DFT results

Within HSE03, the (110) face of Hf3MnIr2 intermetallic [#123] (6.9 Å thick film) is found to have a density of states N(E) averaged over approximately E_F ± 0.2 eV of 0.398 states/eV per atom, a spin polarisation near the Fermi level of -2.34 % and a maximum spin magnetic moment on a single atom of 4.319 Bohr magnetons.
Within HSE06, the (10-10) face of potassium iron molybdenum oxide KFeMo2O8 [#164] (9.8 Å thick film) is found to have an average nearest-neighbor distance of 1.795 angstrom, a film thickness (nucleus to nucleus) of 8.451 angstrom and a minimum interatomic distance of 1.607 angstrom.
Within GGA-PBEsol, a neutral phosphorus-site vacancy (V(P)) (next to 3 Ga and 1 In) in indium gallium phosphide InGaP2 [#156] (36-atom supercell, elemental reference states) (remark: doubtful) is found to have an E_f of 2.75 eV.
Within TM, the hafnium tungsten carbide Hf2W2C3 [#2] is found to have a density of states N(E) averaged over approximately E_F ± 0.4 eV of 0.378 states/eV per atom.
the rubidium manganese bromide Rb4MnBr6 [#167] was studied in LDA, where its maximum spin magnetic moment on a single atom equals 4.790 Bohr magnetons.
Within r²SCAN, a neutral gold-site vacancy (V(Au)) in francium gold selenide FrAuSe [#63] (24 atoms/cell) is found to have an average outward relaxation of the first-neighbor shell around the defect of 0.136 angstrom and a max. displacement of host atoms of 0.331 angstrom.
Within PET-OMat-S (machine-learned potential), a neutral titanium antisite on the scandium site (Ti(Sc)) in scandium titanium nitride Sc3Ti5N8 [#166] (32-atom supercell, elemental reference states) is found to have an E_f of 0.46 eV.
Within GGA-PBEsol, an oxygen dopant on a boron site (O(B)) in hexagonal titanium diboride (substitution level 1/16) is found to have a substitutional energy of 2.63 eV.
diyttrium carbide electride was studied in HSE06, where its density of states N(E) averaged over approximately E_F ± 0.4 eV equals 0.532 states/eV per atom.
Within r²SCAN+D3(BJ)-ATM, a neutral As vacancy (site 5 of 6) in In2BAs3 [P3m1] (48-atom cell, from the pure elements) is found to have an E_f of 1.94 eV.
Within GGA-PBEsol, the tin cadmium mercury selenide SnCd2HgSe4 [#82] is found to have an alloy formation enthalpy from the I-42m parent compounds SnHg3Se4 and SnCd3Se4 of 2.078 meV per atom and a hole effective mass (harmonic mean over directions) of 0.668 m0.
Within r²SCAN+SOC, the (100) face of PdAu intermetallic [#51] (7.0 Å thick film) (remark: doubtful: it includes the strain energy of another functional's geometry) is found to have a surface energy σ of 1.22 J/m².